{"formula": "GeBiSbS4", "case": "2D slab, two layers, parallel, S over S", "xc": "rev-vdW-DF2", "binding energy of the two layers [J/m²]": 0.201}